Computed values

| Compound | Symmetry | Theory | Electric field gradient Vzz at N [×10²¹ V/m²] | ηQ(N) | Absolute value of eQV_zz/h at the nitrogen nucleus [MHz] | Highest NQR transition frequency for N [MHz] | Electric field gradient Vzz at Cu [×10²¹ V/m²] | ηQ(Cu) |
|---|---|---|---|---|---|---|---|---|
| C4H12Cu2F4N2O4 | C2/c, No. 15 | r²SCAN+rVV10 | -9.56 | 0.49 | 4.73 | 4.12 | -19.9 | 0.09 |